First-principles data

scalar-relativistic LDA gives the sulfur–niobium neutral-atom pair in isolation (lowest state found, referenced to the free atoms) (remark: not checked against measurements) a potential energy of interaction with the atoms 0.5 Å apart of 1219.0 eV, a potential energy of interaction with the atoms 0.6 Å apart of 696.3 eV, a potential energy of interaction with the atoms 0.7 Å apart of 429.9 eV, a potential energy of interaction with the atoms 0.8 Å apart of 274.1 eV, a potential energy of interaction with the atoms 0.9 Å apart of 174.0 eV and a potential energy of interaction with the atoms 1 Å apart of 109.1 eV. scalar-relativistic PBE0 gives an isolated pair of neutral Na and Pt atoms (lowest electronic state found, relative to the separate atoms) (remark: not checked against measurements; lacks spin-orbit coupling, which matters here) a potential energy of interaction with the atoms 0.9 Å apart of 157.3 eV, a potential energy of interaction with the atoms 1 Å apart of 98.86 eV, a potential energy of interaction with the atoms 1.1 Å apart of 62.41 eV, a potential energy of interaction with the atoms 1.2 Å apart of 39.59 eV, a potential energy of interaction with the atoms 1.3 Å apart of 24.82 eV and a potential energy of interaction with the atoms 1.4 Å apart of 15.47 eV.